{"formula": "α-cristobalite SiO₂(101) surface with 4.9 NH₂/nm²", "case": "reaction N-H* + BCl3 → N-BCl2* + HCl (first ligand exchange), A_cell = 1.63 nm²", "xc": "transition-state theory on RPBE//r2SCAN+rVV10", "remark": "r2SCAN+rVV10 missed its lab check on barriers; the surface is metastable, as it has a lower form", "log10 of the rate constant (s⁻¹) for reaction from the adsorbed state at 100 °C": 5.3, "log10 of the rate constant (s⁻¹) for reaction from the adsorbed state at 200 °C": 6.9, "log10 of the rate constant (s⁻¹) for reaction from the adsorbed state at 300 °C": 8.0, "log10 of the rate constant (s⁻¹) for reaction from the adsorbed state at 400 °C": 8.7}